First-principles data

## clean Ru(10-10) surface, reaction MoCl5 → MoCl4* + Cl* at a full inhibitor layer of (dimethylamino)trimethylsilane (bound by SiMe3(NMe2) → SiC5H14N* + ½ H2; 2.2 per nm²), A = 0.92 nm² per cell
rev-vdW-DF2//r²SCAN+rVV10 results
remark: not checked against measurements; its electronic state is in doubt; r2SCAN+rVV10's magnetism here may be an artefact
ΔE_TS (vs. separated reactants): -4.76 eV
activation energy E_a referenced to the adsorbed state: 0.40 eV
change in transition-state energy due to the inhibitor (inhibited − uninhibited, most favorable site on each): 1.98 eV
ΔE, separated reactants → adsorbed products: -4.79 eV

## clean W(110) surface, reaction Mo(cht)(CO)3 → C10H7MoO3* + H* (by C-H scission; Mo(cht)(CO)3 = tricarbonyl(cycloheptatriene)molybdenum) at a full inhibitor layer of 3-hexyne (bound by hexyne → C6H9* + ½ H2; 3.4 per nm²), A = 1.48 nm² per cell
rev-vdW-DF2//r²SCAN+rVV10 results
remark: not checked against measurements; the top may be a constrained point on the way into the layer
ΔE_TS (vs. separated reactants): 2.69 eV

## bare TiN(100), reaction MoO2Cl2 → MoO2Cl* + Cl* at a full inhibitor layer of 2,2,6,6-tetramethyl-3,5-heptanedione (enol) (bound by Hthd → C11H19O2* + ½ H2; 1.7 per nm²), 1.78 nm² cell
rev-vdW-DF2//r²SCAN+rVV10 results
remark: not checked against measurements; its electronic state is in doubt; the top may be a constrained point on the way into the layer
ΔE_TS (vs. separated reactants): -0.79 eV
change in transition-state energy due to the inhibitor (inhibited − uninhibited, most favorable site on each): 2.46 eV

## amorphous SiO2 with 4.1 OH per 100 Å² of surface, reaction O-H* + ZrCp(NMe2)3 → O-Zr(C5H5)(NMe2)2* + HNMe2 (ZrCp(NMe2)3 = (cyclopentadienyl)tris(dimethylamido)zirconium) at a full inhibitor layer of (dimethylamino)trimethylsilane (bound by SiMe3(NMe2) + H* → SiC3H9* + C2H7N; 2.8 per nm²), less one molecule per cell,, A = 1.45 nm² per cell
rev-vdW-DF2//r²SCAN+rVV10 results
remark: not checked against measurements; an unconfirmed saddle; one patch of a glass that a learned potential made; the slab has a lower form
ΔE_TS (vs. separated reactants): -0.47 eV
activation energy E_a referenced to the adsorbed state: 0.23 eV

## amorphous HfO2 with 6.7 OH per nm², reaction O-H* + HfCp(OMe)3 → O-Hf(OMe)3* + CpH (HfCp(OMe)3 = (cyclopentadienyl)trimethoxohafnium) at a full inhibitor layer of acetic acid (bound by AcOH + OH* → C2H3O2* + H2O; 6.7 per nm²), less one molecule per cell,, 1.19 nm² cell
r²SCAN+rVV10 results
remark: not checked against measurements; a surface atom is drawn up, over an unknown barrier; an unconfirmed saddle; one patch of a glass that a learned potential made
ΔE_TS (vs. separated reactants): 0.70 eV
activation energy E_a referenced to the adsorbed state: 1.61 eV
change in transition-state energy due to the inhibitor (inhibited − uninhibited, most favorable site on each): 2.36 eV

## bare Cu(111), reaction [C5H4N]* + Ru(PhEt)(Et-chd) → [C5H4N]Ru(PhEt)* + Et-chd (Ru(PhEt)(Et-chd) = (1-ethyl-1,4-cyclohexadiene)(ethylbenzene)ruthenium) at a full inhibitor layer of pyridine (bound by pyridine → C5H4N* + ½ H2; 4.7 per nm²), less one molecule per cell,, 1.48 nm² cell
rev-vdW-DF2//r²SCAN+rVV10 results
remark: not checked against measurements; from a constrained structure, not a true saddle
ΔE_TS (vs. separated reactants): 2.10 eV
activation energy E_a referenced to the adsorbed state: 2.90 eV

## amorphous Si2N2O substrate exposing 1.7 NH2, 3.4 OH and 3.4 NH sites per square nanometer, reaction O-[C3H9Si]* + Hf(NMe2)4 → O-Hf(NMe2)3* + [C3H9Si]NMe2 (Hf(NMe2)4 = tetrakis(dimethylamido)hafnium) at a full inhibitor layer of (dimethylamino)trimethylsilane (bound by SiMe3(NMe2) + H* → SiC3H9* + C2H7N; 2.5 per nm²), A = 1.18 nm² per cell
ωB97M-V//r²SCAN+rVV10 results
remark: not checked against measurements; an unconfirmed saddle; its edge-sharing tetrahedra may be unusually reactive; one patch of a glass that a learned potential made; the slab has a lower form
ΔE_TS (vs. separated reactants): 1.68 eV
activation energy E_a referenced to the adsorbed state: 2.53 eV

## clean Pt(111) surface, reaction Ru(EtCp)(NC4H4) → C11H12NRu* + H* (by C-H scission; Ru(EtCp)(NC4H4) = (ethylcyclopentadienyl)(pyrrolyl)ruthenium), A = 1.07 nm² per cell
rev-vdW-DF2//r²SCAN+rVV10 results
remark: r2SCAN+rVV10 missed its lab check on barriers; its electronic state is in doubt
ΔE_TS (vs. separated reactants): -1.72 eV
max ΔE‡ from a minimum on the path: 0.95 eV

## model of the native oxide film on cobalt, wurtzite CoO(0001) with bridging OH at a surface density of 5.7 nm⁻², reaction Ru(tmm)(CO)3 → Ru(tmm)(CO)2* + CO (Ru(tmm)(CO)3 = tricarbonyl(trimethylenemethane)ruthenium) at a full inhibitor layer of ethanol (bound by EtOH + OH* → C2H5O* + H2O; 5.7 per nm²), A = 1.40 nm² per cell
optB88-vdW//r²SCAN+rVV10 results
remark: not checked against measurements; from a constrained structure, not a true saddle; the inhibitors move aside, over an unknown barrier; this method nearly closes the oxide's gap
ΔE_TS (vs. separated reactants): 3.51 eV
activation energy E_a referenced to the adsorbed state: 4.01 eV
change in transition-state energy due to the inhibitor (inhibited − uninhibited, most favorable site on each): 2.88 eV

## bare Mo(110), reaction C8H17S* + H2 → OctSH + H* at a full inhibitor layer of 1-octanethiol (bound by OctSH → C8H17S* + ½ H2; 5.9 per nm²), 1.54 nm² cell
optB88-vdW//r²SCAN+rVV10 results
remark: r2SCAN+rVV10 missed its lab check on layers' densities and losses; a higher saddle may lie on the way
ΔE_TS (vs. separated reactants): 0.88 eV
max ΔE‡ from a minimum on the path: 1.80 eV